Simulation summary

crystal & space group & case & theory & remark & result & lab value \\
\hline
NbO5Ta & Immm & neutral Va_Ta, 42-atom cell & DFT (PBE) & doubtful: the moment doesn't fit the electron count, so bands are partly filled on this k-mesh & net spin moment of the cell 2.4 μB; largest spin moment on one atom 0.599 μB & - \\
defect stannite zinc thiogallate(101) & - & 18.6 Å film & r2SCAN meta-GGA & - & ionization energy 6.6 eV & - \\
corundum-type indium sesquioxide(0001) & R-3c & 12.1 Å film & PBEsol+D3(BJ) & - & electron affinity 5.1 eV & In2O3 (Ia-3): electron affinity = 4.5 eV \\
H4CdZnO4 & P2/m & - & HSE06@PBE & - & calculated band gap 3.7 eV & - \\